First-principles data

compound & symmetry & case & theory & heat of formation [eV atom⁻¹] & measured \\
\hline
rhombohedral CaPb(BO$_3$)$_2$ & R$\bar{3}$ & - & r2SCAN & -2.4 & - \\
rhombohedral Zn$_7$Sn(O$_2$)$_8$ & R$\bar{3}$ & - & r2SCANh & -0.8 & - \\
monoclinic Ag$_2$InGaO$_4$ & P2/m & - & r2SCAN & -1.3 & - \\
cubic Ir$_4$Zn$_3$Si & Im$\bar{3}$m & - & r2SCAN & -0.4 & - \\
triclinic InGa$_7$Ti$_8$F$_{48}$ & P$\bar{1}$ & - & r2SCAN+U & -3.3 & - \\
monoclinic AgIn$_2$AsSe$_2$ & Cc & - & r2SCAN & -0.5 & - \\
monoclinic CoRu$_3$In & Cm & - & r2SCAN & 0.2 & - \\
rhombohedral AlSiTe & R$\bar{3}$m & - & HSE06+D3 & -0.3 & - \\
rock-salt ZrC & Fm$\bar{3}$m & without spin polarization & r2SCAN & -1.0 & ZrC (Fm-3m): formation enthalpy = -45 kcal/mol (298 K) \\
Li2NiO3 & C2/m & - & r2SCAN+U+rVV10 & -1.6 & - \\
BaPdAl4 & Pmma & - & r2SCAN & -0.5 & - \\
La3TiO & Pm-3m & - & r2SCAN+rVV10 & -1.1 & - \\
tetragonal LaFeB & P4/nmm & - & r2SCAN & -0.2 & - \\
cuprite (Cu$_2$O) & - & - & r2SCAN+rVV10 & -0.5 & formation enthalpy = -169 kJ/mol, or -0.584 eV/atom (298 K) \\
hexagonal Y$_3$H$_2$ & P6$_3$/mmc & - & r2SCAN+rVV10 & -0.5 & - \\
tetragonal Ti$_3$Mn$_2$Hg & P4/mmm & - & r2SCAN & -0.1 & - \\
hexagonal Hf$_4$Bi$_3$Te & P$\bar{6}$m2 & - & r2SCAN & -0.3 & - \\
monoclinic Bi$_2$Si$_2$O$_7$ & C2/m & - & r2SCAN & -2.2 & - \\
trigonal Y$_{12}$Si$_5$S$_{28}$ & P3 & - & r2SCAN & -1.8 & - \\
monoclinic TiNb$_2$C$_2$ & C2/c & - & r2SCAN+rVV10 & -0.7 & - \\
SmIr3B2 & P6/mmm & - & r2SCAN & -0.7 & - \\
monoclinic AgPtO$_2$ & P2/m & - & r2SCAN & -0.4 & - \\
tetragonal LiPd$_6$Te & I4/mmm & - & r2SCAN & -0.3 & - \\
Ta4ZnB & P4/mcc & - & r2SCAN & -0.4 & - \\